{"formula": "water-induced Si–H scission in the Si model cluster Si(SiH3)2F-H under aqueous conditions", "case": "model with 3 extra explicit waters, reacting associatively in pure water", "xc": "LC-ωPBE-D3(BJ)/SMD//B3LYP-D4", "remark": "this method missed its lab check; in ωB97M-V/SMD it lies below a neighboring minimum, so is no barrier from that side", "ΔG_TS1 vs. isolated reactants (Si–O bond making plus 2 H transfers, T = 25 °C) [kJ mol⁻¹]": 59.4}
{"formula": "hydroxylated α-cristobalite SiO2(101) with 4.9 single silanols per nm²", "case": "reaction O-Si(nPr)(OMe)2* + H2O → O-Si(OH)(OMe)2* + C3H8 (co-reactant's ligand exchange; following O-H* + Si(nPr)(OMe)3 → O-Si(nPr)(OMe)2* + MeOH; the grafted Si is bonded to one O of the surface), surface cell area 1.63 nm²", "xc": "RPBE//r2SCAN+rVV10", "remark": "r2SCAN+rVV10 missed its lab check on barriers; a higher saddle may lie on the way", "Ea from the adsorbed state [eV]": 2.34, "apparent activation energy (TS relative to the separated reactants) [eV]": 2.10, "reverse reaction barrier relative to the adsorbed product state [eV]": 3.06}
{"formula": "SiO2/Si(001) system with nitrogen incorporation", "case": "Si atom (bonded to 1 H at 1.51 Å, 1 O at 1.64 Å and 2 Si at 2.34 Å; bonded to the added H; 1.3 Å into the Si from the interface) at a regular Si-Si bond with added 2 H (charge 0; 1.3 Å into the Si from the interface) in a stack", "xc": "r2SCAN ΔSCF on HSE06 geometries", "remark": "atoms' shifts narrowly missed their lab check; one small model of the interface; the frozen core made Si's shifts 12% too large in test molecules", "binding-energy shift of the Si 2p photoemission line from its mean position in the defect-free Si interior [eV]": 1.24}
{"formula": "electron-attachment-induced cleavage of vapor-phase HfOBr2 into neutral HfOBr and the atomic bromine anion", "xc": "ωB97M-V//ωB97X-D3(BJ)", "remark": "not checked against measurements", "0 K thermochemical threshold energy [eV]": 1.10}
{"formula": "Mg-substituted polar orthorhombic HfO2 with Mg on 3.12% of cation sites and 1.56% of the O sites vacant to compensate it", "case": "no applied stress, one SQS realization with cell contents Hf31MgO63", "xc": "r2SCAN+rVV10", "mean static k value at fixed strain": 20.7, "κ along the long axis a (static, fixed strain)": 18.4, "εb at fixed strain (static)": 22.1, "clamped static relative permittivity along the polar axis c": 21.6}
{"formula": "C–Mo pair (neutral atoms, isolated)", "case": "lowest electronic state found, unrestricted calculation", "xc": "scalar-relativistic r2SCAN", "remark": "spin-contaminated, so the true ground state's may differ", "difference between the numbers of majority- and minority-spin electrons at 0.9 Å": 2, "difference between the numbers of majority- and minority-spin electrons at 1.5 Å": 2}
{"formula": "an O vacancy with added 2 H near the interface of amorphous Al2O3 on amorphous InGa3Zn2O8", "case": "5.2 Å into the amorphous Al2O3 from interface 1", "xc": "HSE06 hybrid DFT", "remark": "one site in one model", "total spin magnetization in charge state +2 [μB]": 0.00}
{"formula": "gas-phase dissociative electron attachment e⁻ + Ni(CO)2(CNMe) → Ni(CO)2⁻ + CNMe", "case": "CNMe: methyl isocyanide", "xc": "r2SCAN-D4//ωB97X-D3(BJ)", "remark": "not checked against measurements; the double hybrid and the other functionals disagree", "0 K thermochemical threshold energy [eV]": 1.07}
{"formula": "Ni at the (10-11)[1-210] symmetric tilt grain boundary in hcp Ru", "case": "solute coverage 1.52 atoms/nm²", "xc": "DFT (PBEsol)", "remark": "the same calculation in r2SCAN missed its lab check", "impurity segregation energy at its preferred segregation site, relative to its preferred site in bulk ruthenium (negative if bound) [eV]": -0.50}
{"formula": "amorphous-phase InGaZnO4", "case": "Zn atom (bonded to 4 O; 2.56 Å from the defect) at an O vacancy holding two H (charge 0; as two H on metals; the missing O was bonded to 3 In and 1 Zn; nearest metals In at 1.8 Å, Zn at 2.0 Å, In at 2.2 Å, In at 2.6 Å and Ga at 3.5 Å)", "xc": "LAK on r2SCAN geometries", "remark": "such values missed their lab check; a learned potential made the glass; includes a lasting rearrangement of the glass", "⁶⁷Zn quadrupolar coupling constant C_Q [MHz]": 41.8}
{"formula": "gaseous MoF4⁺", "case": "doublet, cation of: molybdenum tetrafluoride", "xc": "ωB97X-D3(BJ)", "distance from central Mo to ligand F [Å]": 1.769, "minimum F-Mo-F angle [degrees]": 104, "widest angle at molybdenum between two Mo–F bonds [degrees]": 120}
{"formula": "indium gallium oxide (amorphous, 1 In per 5 Ga)", "case": "In atom (bonded to 6 O at 2.00 to 2.57 Å), defect-free, melt-quenched sample 2", "xc": "HSE06 on r2SCAN geometries", "remark": "such values missed their lab check, which had only other elements; a learned potential made the glass", "¹¹⁵In quadrupole coupling C_Q (eQV_zz/h) [MHz]": -452}
{"formula": "Ir atom adsorbed on free-standing graphene containing a divacancy with 4 N-for-C substitutions around its edge", "case": "landing site, 70 atoms in the sheet supercell", "xc": "r2SCAN+rVV10", "Φ (atom side) [eV]": 4.31}
{"formula": "the gas-phase dissociative electron attachment e⁻ + NbOF3 → NbF3⁻ + O", "xc": "ωB97M-V//ωB97X-D3(BJ)", "remark": "not checked against measurements; a ground state's spin is unsure", "0 K thermochemical threshold energy [eV]": 6.53}
{"formula": "amorphous In-Ga-Zn-O (In:Ga:Zn = 2:1:2)", "case": "Zn atom (bonded to 4 O at 1.95 to 2.03 Å), defect-free, melt-quenched sample 4", "xc": "HSE06 on r2SCAN geometries", "remark": "such values missed their lab check; a learned potential made the glass", "⁶⁷Zn quadrupolar coupling constant C_Q [MHz]": -18.7}
{"formula": "indium gallium oxide (amorphous, 1 In per 1 Ga)", "case": "O atom (of a hydroxyl; neighbours Ga at 1.90 Å (which has 4 O), In at 2.28 Å (6 O), In at 2.56 Å (7 O); H at 0.979 Å; 0.98 Å from the defect) at interstitial H (charge +1; as a hydroxyl; nearest metals Ga at 2.4 Å, In at 2.7 Å, Ga at 3.0 Å, Ga at 3.0 Å and In at 3.1 Å), spectral broadening 1 eV, measured ZnO peak used as the energy calibration standard", "xc": "LAK with a full core hole on r2SCAN geometries", "remark": "not checked against measurements; a learned potential made the glass", "O K-edge absorption intensity at the top of peak 1 of 3 (as a cross section) [Mb]": 1.29, "O K-edge absorption cross section at the 2nd of 3 peaks [Mb]": 1.01, "σ_peak (O K-edge XAS, peak 3 of 3) [Mb]": 0.66}
{"formula": "Cu substituting for N in free-standing single-layer h-BN", "xc": "rev-vdW-DF2", "remark": "the conduction band edge is a weakly bound state; such values missed their lab check", "(2+/+) defect level below the bottom of the conduction band [eV]": 5.71, "(+/0) defect level below the bottom of the conduction band [eV]": 3.60, "(0/-) defect level below the bottom of the conduction band [eV]": 0.19}
{"formula": "single Re atom on freestanding monolayer 1H-TaS2 with a V_Ta defect", "case": "adsorbed state, relaxed", "xc": "rev-vdW-DF2", "Bader charge of Re [e]": 0.91, "Hirshfeld moment on Re [μB]": 0.00, "M_tot [μB]": 0, "shortest Re–S interatomic distance [Å]": 2.19}
{"formula": "amorphous In-Ga-Zn-O (In:Ga:Zn = 3:1:1)", "case": "O atom (bonded to 1 In, 1 Ga and 1 Zn; 2.53 Å from the defect) at an O vacancy (charge +2; the missing O was bonded to 1 In and 2 Ga; nearest metals Ga at 2.0 Å, In at 2.1 Å, Ga at 2.3 Å, Zn at 2.7 Å and In at 3.4 Å)", "xc": "r2SCAN meta-GGA", "remark": "not checked against measurements; a learned potential made the glass; without the cell's charged background, about 0.2 eV higher per unit of positive charge; with the core hole its sign may differ", "initial-state O 1s core-level binding energy shift relative to the O average in the defect-free film [eV]": -0.11, "change in the atom's initial-state O 1s binding energy on introducing the defect [eV]": 0.19}
{"formula": "pristine (0001) facet of hexagonal-phase La2O3", "case": "O atom (in CH3O; bonded to C, and to 3 La of the surface; accepting an H bond from O) of reacted MeOH (split into CH3O (on La) and H (on La and O)), areal coverage of 0.83 per square nanometer", "xc": "HSE06 ΔSCF on r2SCAN+rVV10 geometries", "remark": "its lab check passed, but had no case like this; the substrate's O line converged slowly; other products may be lower; a little less sure, as it converged slowly", "O 1s relative binding energy (substrate line set to zero) [eV]": 1.90}
{"formula": "Si2H6 adsorbed on β-Si3N4(0001) with 6.0 F and 6.0 NH per nm²", "case": "coverage 0.67 per nm², intact", "xc": "HSE06-D3//r2SCAN+rVV10", "remark": "not checked against measurements", "electronic adsorption energy ΔE_ads, exothermic negative [eV]": -0.44}
{"formula": "heterogeneous reaction Ir(CH2CHCH2)3(gas) + 9 O2(gas) → Ir(solid) + 9 CO2(gas) + 15/2 H2(gas)", "xc": "optB88-vdW//rev-vdW-DF2", "remark": "this method missed its lab check, putting depositions too far uphill", "reaction energy (electronic) [eV]": -36.77, "free energy change of the reaction at 200 °C, 1 bar of each gas [eV]": -41.29, "free energy change of the reaction at 300 °C, 1 bar of each gas [eV]": -42.01, "free energy change of the reaction at 400 °C, 1 bar of each gas [eV]": -42.75}
{"formula": "gaseous VCl3(OEt)", "case": "name: trichloro(ethoxo)vanadium", "xc": "ωB97M-V//ωB97X-D3(BJ)", "V 3d contribution to the orbital from which the electron is removed in vertical ionisation [%]": 70, "Cl 3p contribution to the orbital from which the electron is removed in vertical ionisation [%]": 23, "share of the vertical-ionization hole orbital not accounted for by the isolated atoms' occupied shells [%]": 4, "rms radius of the hole orbital for vertical ionization [Å]": 1.4}
{"formula": "gas-phase oxidative addition Ru(chd)(CO)2 + H2 → RuH2(chd)(CO)2", "case": "chd: 1,3-cyclohexadiene", "xc": "ωB97M-V//ωB97X-D3(BJ)", "κ_Eck at 100 °C for the highest-lying TS": 1, "κ_Eck at 200 °C for the highest-lying TS": 1, "κ_Eck at 300 °C for the highest-lying TS": 1, "κ_Eck at 400 °C for the highest-lying TS": 1}